Computed values

At the SOGGA level, InSbSe2 (C2/m) shows an average volume per atom of 29.1 Å³/atom. According to PET-OMat-S (machine-learned potential), KLaHf2O6 (Amm2) (pressurized to 2.5 GPa) has an average volume per atom of 13.8 Å³/atom. According to PET-OMAD-S (machine-learned potential), WZnAl2 (I-4m2) has an average volume per atom of 14.4 Å³/atom. At the BEEF-vdW level, IrSeBr (Pmmn) (pressurized to 1 GPa) shows an average volume per atom of 24.7 Å³/atom. According to PET-MAD-S 1.6 (machine-learned potential), InGaNAs (Pm) has an average volume per atom of 18.8 Å³/atom. According to MACE-MPA-0 (machine-learned potential), AuAlTi2O6 (P4/mmm) (pressurized to 3 GPa) has an average volume per atom of 10.9 Å³/atom. At the SevenNet-0 (machine-learned potential) level, Ca4Ni4Al (C2/m) shows an average volume per atom of 20.7 Å³/atom. At the r²SCAN-L level, RbTlCu2H4 (F-43m) shows an average volume per atom of 14.2 Å³/atom.